r2SCAN+rVV10 predicts that La3SnO in C2/m has an absorptive part of the interband relative permittivity at 0.5 eV of 48, an absorptive part of the interband relative permittivity at 0.75 eV of 32, an absorptive part of the interband relative permittivity at 1 eV of 21, an absorptive part of the interband relative permittivity at 1.25 eV of 19, an absorptive part of the interband relative permittivity at 1.5 eV of 15 and an absorptive part of the interband relative permittivity at 2 eV of 12.
r2SCAN predicts that tetragonal La₂PtAuAl₆ intermetallic in P4mm, No. 99 (remark: metallic, and in good metals electrons carry most of the heat) has an electronic contribution to the thermal conductivity at room temperature (Wiedemann–Franz law) of 28 W/(m·K), a bulk modulus divided by modulus of rigidity of 1.85, a speed of longitudinal sound waves of 4.93 km s⁻¹, a shear wave velocity of 2.76 km s⁻¹, a mean sound velocity v_m of 3.08 km s⁻¹, a Θ_D of 334 K and a κ_min of 0.77 W/(m·K).